Computed values

Q: What does HSE06 hybrid DFT give for B on Si's site next to interstitial Ni in diamond cubic Si (Fd-3m) (in its lowest form at each charge)?
A: The Ω_rel at q = 0 is -12.1 Å³, the min. slope of formation energy vs. (001) biaxial tensile strain across orientational variants of the defect, charge 0 is 68 meV/%, the largest (most positive or least negative) strain derivative of the formation energy among defect orientations, (001) biaxial tension, q = 0 is 106 meV/%, the dE_f/dε for uniaxial stress ∥ [110] (ε > 0 in tension, q = 0, min. over orientations) is 23 meV/% and the maximum ∂E_form/∂ε over orientations, uniaxial tension along [110] with lateral relaxation, charge state 0 is 56 meV/%.

Q: What does HSE06 hybrid DFT give for a vacancy–F defect pair (V_Si–F_C) in 4H-SiC (lowest-energy configuration for each charge state) (remark: not checked against measurements)?
A: The relaxation volume at charge -1, Fermi level at the top of the valence band is 4.4 Å³, the trace of the relaxation volume tensor for q = -1, EF at the CBM is 4.0 Å³, the strain derivative of the defect formation energy, dE_f/dε, for biaxial tension in the (001) plane, q = -1, EF at the VBM is -67 meV/%, the dE_f/dε for uniaxial stress ∥ [100] (ε > 0 in tension, q = -1, EF = E_VBM, min. over orientations) is -28 meV/% and the max. dE_f/dε over orientations (uniaxial stress ∥ [100], tensile ε > 0, q = -1, EF = E_VBM) is -23 meV/%.